First-principles data

According to r²SCAN, Va_As× (site 1 of 2) in ordered Ga₀.₅Al₀.₅As₀.₇₅Sb₀.₂₅ in Cmm2 (32-atom host supercell, chemical potentials taken from the elemental phases) has a formation energy of 3.60 eV.
At the PBEsol+SOC level, a (001) surface slab of ThC (thorium(IV) carbide) (with a thickness of about 8 Å) shows a work function of 2.71 eV.
At the r²SCAN level, rutile-type ruthenium oxide shows a lattice constant a of 4.483 Å, a lattice constant c of 3.112 Å, a density of 7.064 g/cm³, a mean distance to the nearest neighbour of 1.936 Å and a shortest distance between two atoms of 1.936 Å. Measurements on it find a = 4.497, c = 3.105 Å (rutile) and a density of 7 g/cm³.
At the N12 level, V₃W₆Cr₂ in C2/m (remark: doubtful: it includes the strain energy of another functional's geometry) shows a formation energy of -0.02 eV/atom.